Computed values

According to LAK on r²SCAN geometries, an O atom (bonded to 4 Zn; 3.37 Å from the defect) at an O vacancy holding two H (charge 0; as two H on metals; the missing O was bonded to 3 In and 1 Zn; nearest metals In at 2.0 Å, In at 2.1 Å, Zn at 2.5 Å, In at 2.6 Å and Zn at 3.2 Å) in amorphous oxide with a metal composition of In:Ga:Zn = 2:1:3 (remark: such values missed their lab check; a learned potential made the glass; the sign means little, as η is near 1) has a quadrupole coupling C_Q of ¹⁷O of 1.79 MHz. At the r²SCAN on r²SCAN+rVV10 geometries level, an N atom (bonded to 2 C and Hf) of intact adsorbed HfCp(NMe2)3 on clean monoclinic HfO2(001) surface (coverage = 0.95/nm2) (remark: the surface is metastable, as it has a lower form; partly dissociated, with a bond stretched by over 18%; a bond of the surface opens) shows a Bader charge of N (ground state) of -1.24 e, a Bader charge of N (with the core hole, counting its charge) of -1.18 e and an adsorbate's gain of Bader electrons with the core hole (which overstates the charge transfer) of 0.19.